Calculated properties

With r²SCAN, we obtain for Ru in Fm-3m (in compression along [110], other stresses relaxed) a tensile modulus at low strain of 509 GPa.
With r²SCAN, we obtain for hafnium oxide (HfO2) in #29 (polar orthorhombic phase (b < c < a), tension in the [100] direction, other stresses zero) a tensile modulus at low strain of 338 GPa.